[r²SCAN on HSE06 geometries] rutile SnO2 (P42/mnm), Hg on Sn's site, charge +1, spin 1/2, about C2h symmetry, nucleus: Sn with 6 O at 2.05 to 2.11 Å, 3.65 Å from the atom with the most spin, mean of 4 alike (remark: the isotropic part lacks core polarization): isotropic ¹¹⁹Sn hyperfine coupling constant A_iso = 13.4 MHz, anisotropic ¹¹⁹Sn hyperfine coupling constant b (A∥ = a + 2b) = -0.74 MHz